Computed values

[r²SCAN+rVV10] SiMe3(OH) adsorbed on bare Rh(111), adsorbed without dissociation, 1.01/nm² (remark: this method missed its lab check): ΔE_ads (negative means binding) = -1.04 eV
[r²SCAN+rVV10] bis(N,N'-diisopropylacetamidinato)nickel adsorbed on α-cristobalite SiO2(101) with 4.9 single silanols per nm², adsorbed without dissociation, 0.61/nm² (remark: this method missed its lab check): ΔE_ads (negative means binding) = -1.43 eV
[rev-vdW-DF2] EtOH adsorbed on θ-TaN(0001), with a full layer of NH in the places of the next N, adsorbed without dissociation, 1.12/nm² (remark: not checked against measurements; an idealized termination): ΔE_ads (negative means binding) = -0.39 eV
[RPBE-D3//r²SCAN+rVV10] adsorbed SiH3(NiPr2) on an isolated S-deficient MoS2 monolayer, one out of every 16 upper-face S atoms being absent, adsorbed without dissociation, 0.72/nm² (remark: not checked against measurements): ΔE_ads (negative means binding) = -0.60 eV
[optB88-vdW//rev-vdW-DF2] H2 adsorbed on Ru(10-15) precovered with 2.4 (Cp) per nm², 1.69 nm² cell (remark: the same calculation in rev-vdW-DF2 missed its lab check on clean surfaces; the search may have missed a lower arrangement of the layer): binding energy to the surface (negative if bound) = -0.48 eV
[optB88-vdW//rev-vdW-DF2] ring fragment cyclo[C(CHCH3)CHCHCHCH] adsorbed on the Al-terminated RuAl(100) facet (remark: the same calculation in rev-vdW-DF2 missed its lab check): binding energy to the surface (negative if bound) = -2.68 eV, energy of formation from CH4(g) and H2(g) = 5.53 eV
[ωB97M-V//r²SCAN+rVV10] thiophene adsorbed on bare Cu2O(111), adsorbed without dissociation, 0.81/nm² (remark: not checked against measurements): ΔE_ads (negative means binding) = -1.43 eV
[ωB97M-V//r²SCAN+rVV10] BCl3 adsorbate on β-phase Si3N4(0001) with 6.0 F and 6.0 NH per nm², adsorbed without dissociation, 0.67/nm² (remark: not checked against measurements): ΔE_ads (negative means binding) = -0.42 eV
[RPA@PBEsol//r²SCAN+rVV10] SiMe3(NMe2) adsorbed on bare anatase TiO2(101), adsorbed without dissociation, 0.86/nm² (remark: not checked against measurements): ΔE_ads (negative means binding) = -1.04 eV
[ωB97M-V//r²SCAN+rVV10] NH2 adsorbed on hydroxylated monoclinic HfO2(-111), with 2.3 terminal OH and 2.3 bridging OH per nm², coverage 0.76 per nm², intact (remark: not checked against measurements): ΔE_ads (negative means binding) = -1.26 eV
[r²SCAN+rVV10] Pd(acac)2 adsorbed on hydroxylated α-Al2O3(0001), with 15.3 bridging OH per nm², coverage 0.73 per nm², intact (remark: not checked against measurements): ΔE_ads (negative means binding) = -1.65 eV
[r²SCAN+rVV10] NEt3 adsorbed on Mo(110), with half a layer of O in threefold hollows (2×1), adsorbed without dissociation, 0.89/nm² (remark: not checked against measurements): ΔE_ads (negative means binding) = -0.97 eV
[optB88-vdW//rev-vdW-DF2] MoI4 on the Mo/Si-terminated (110) surface of tetragonal MoSi2 (remark: the same calculation in rev-vdW-DF2 missed its lab check): binding energy to the surface (negative if bound) = -5.90 eV, ΔE_f (vs. Mo(s), HI(g), H2(g)) = -7.17 eV
[r²SCAN+rVV10//rev-vdW-DF2] (CH3)3CNH2 bound to the (001) face of β-Mo2N terminated by both molybdenum and nitrogen (remark: the same calculation in rev-vdW-DF2 missed its lab check): binding energy to the surface (negative if bound) = -1.75 eV, formation energy relative to CH4(g), NH3(g) and H2(g) = 1.18 eV
[ωB97M-V//r²SCAN+rVV10] MeCHO adsorbed on diamond(100)-(2×1), with one H on each dimer atom, adsorbed without dissociation, 0.99/nm² (remark: not checked against measurements): ΔE_ads (negative means binding) = -0.29 eV
[optB88-vdW//rev-vdW-DF2] adsorbed TaCl3 on Si-terminated TaSi2(10-12) (remark: the same calculation in rev-vdW-DF2 missed its lab check; the surface itself rearranges): binding energy to the surface (negative if bound) = -4.19 eV, ΔE_f (vs. Ta(s), HCl(g), H2(g)) = -4.37 eV
[HSE06-D3//r²SCAN+rVV10] EtSH adsorbed on Si(110), with one H on each top Si atom, adsorbed without dissociation, 0.80/nm² (remark: not checked against measurements): ΔE_ads (negative means binding) = -0.35 eV
[r²SCAN+rVV10//rev-vdW-DF2] (CH3)3CNH2 adsorbed on the Cu(111) surface (remark: the same calculation in rev-vdW-DF2 missed its lab check): binding energy to the surface (negative if bound) = -1.12 eV, formation energy relative to CH4(g), NH3(g) and H2(g) = 1.81 eV
[HSE06-D3//r²SCAN+rVV10] GaEt3 adsorbed on Si0.5Ge0.5(100)-(2×1), with one H on each dimer atom, coverage 0.82 per nm², intact (remark: not checked against measurements; one random arrangement of the alloy): ΔE_ads (negative means binding) = -0.80 eV
[r²SCAN+rVV10//rev-vdW-DF2] Al(CH3CH(CH2)CH3)F2 adsorbed on Al/Co-terminated CoAl(110) (remark: the same calculation in rev-vdW-DF2 missed its lab check; the slab's lower magnetic state isn't used): binding energy to the surface (negative if bound) = -2.06 eV, ΔE_f [Al(s), CH4(g), HF(g), H2(g) reference] = -1.90 eV
[ωB97M-V//r²SCAN+rVV10] Ta(NtBu)(NEt2)3 adsorbed on hydroxylated monoclinic ZrO2(-111), with 4.5 bridging OH per nm², adsorbed without dissociation, 0.56/nm² (remark: not checked against measurements): ΔE_ads (negative means binding) = -1.67 eV
[optB88-vdW//rev-vdW-DF2] CO2 adsorbed on Si-terminated Mo5Si3(110) (remark: the same calculation in rev-vdW-DF2 missed its lab check): binding energy to the surface (negative if bound) = -0.67 eV, formation energy relative to H2O(g), CH4(g) and H2(g) = 1.20 eV
[RPBE//rev-vdW-DF2] adsorbed atomic I on Al-terminated Al3Ta(110) (remark: the same calculation in rev-vdW-DF2 missed its lab check): binding energy to the surface (negative if bound) = -2.50 eV, energy of formation from HI(g) and H2(g) = -1.46 eV
[r²SCAN+rVV10//rev-vdW-DF2] N2H4 adsorbed on Ir(111) already carrying 7.8 NH adsorbates per square nanometre, periodic surface cell of 1.03 square nanometres (remark: the same calculation in rev-vdW-DF2 missed its lab check on clean surfaces; the layer rearranges into a higher form than its reference, and a lower one may exist): binding energy to the surface (negative if bound) = -1.06 eV, ΔE_ads relative to the clean surface (positive = weaker adsorption) = 0.93 eV
[RPBE-D3//r²SCAN+rVV10] In(NMe2)3 adsorbed on hydroxylated wurtzite ZnO(10-10), with 3.0 terminal OH, 3.0 bridging OH and 3.0 H2O per nm², coverage 0.75 per nm², intact (remark: not checked against measurements; counts from the monomer, though the vapour can be largely dimers; at best metastable, as a reacted form is lower in r2SCAN+rVV10; a bond of the surface opens): ΔE_ads (negative means binding) = -1.66 eV
[HSE06-D3//r²SCAN+rVV10] SF6 on the bare GaN(10-10) surface, adsorbed without dissociation, 1.01/nm² (remark: not checked against measurements; at best metastable, as a reacted form is lower in r2SCAN+rVV10): ΔE_ads (negative means binding) = -0.31 eV
[r²SCAN+rVV10] Si2H6 adsorbed on the amorphous InGaZnO4 surface carrying 6.9 OH per square nanometre, adsorbed without dissociation, 0.86/nm² (remark: not checked against measurements; one small patch, and a learned potential made the glass; the surface is metastable, as it has a lower form; at best metastable, as a reacted form is lower in r2SCAN+rVV10): ΔE_ads (negative means binding) = -0.54 eV
[rev-vdW-DF2//r²SCAN+rVV10] GaEt3 adsorbed on hydroxylated β-Ga2O3(010), with 5.8 terminal OH and 5.8 bridging OH per nm², adsorbed without dissociation, 0.73/nm² (remark: not checked against measurements): ΔE_ads (negative means binding) = -1.05 eV
[rev-vdW-DF2] BuNH2 adsorbed on TiN(111), with a full layer of O in the places of the next N, and H on one O in three, adsorbed without dissociation, 1.08/nm² (remark: not checked against measurements; an idealized termination; at best metastable, as a reacted form is lower in r2SCAN+rVV10): ΔE_ads (negative means binding) = -1.07 eV
[r²SCAN+rVV10//rev-vdW-DF2] SiI3OCH(CH3)2 adsorbed on the (131) surface of C54-phase TiSi2 with mixed Si/Ti termination (lattice parameters a < b < c) (remark: the same calculation in rev-vdW-DF2 missed its lab check; an adsorbate has partly split; some starts fell apart, so it may be short-lived): binding energy to the surface (negative if bound) = -2.80 eV, formation energy relative to CH4(g), H2O(g), SiH4(g), HI(g) and H2(g) = -3.53 eV
[r²SCAN+rVV10] atomic Br adsorbed on bare CoSi2(111), ending in a Si-Co-Si trilayer, coverage 0.91 per nm² (remark: not checked against measurements): ΔE_ads (negative means binding) = -3.06 eV, adsorption energy referenced to half a gas-phase Br2 molecule = -1.90 eV
[RPBE//rev-vdW-DF2] MeCpH adsorbed on Al/Sc-terminated Al3Sc(111), MeCpH: 1-methylcyclopentadiene (remark: the same calculation in rev-vdW-DF2 missed its lab check): binding energy to the surface (negative if bound) = -0.01 eV, energy of formation from CH4(g) and H2(g) = 7.12 eV